r2SCAN+U gives PaFeCsO$_{5}$ in C2/c, no. 15 an average Bader charge of Cs of 0.86 e, an average Bader charge of Fe of 1.88 e, an average Bader charge of Pa of 3.00 e and an average Bader charge of O of -1.15 e.
r2SCAN+rVV10 predicts that ZnBa$_{2}$As$_{2}$ in Ibam, no. 72 has an average Bader charge of Ba of 1.31 e, an average Bader charge of Zn of 0.38 e and an average Bader charge of As of -1.50 e.